PBEsol on rescaled r2SCAN geometries run on LiF (Fm-3m), cleavage on the (111) plane, cut between atomic planes 1.15 Å apart, with Li outermost on one side and F on the other (remark: not checked against measurements; may be of another magnetic state; may depend on the slab's thickness) finished: sum of the unrelaxed surface energies of the two cleavage faces (γ1 + γ2) = 9.40 J m-2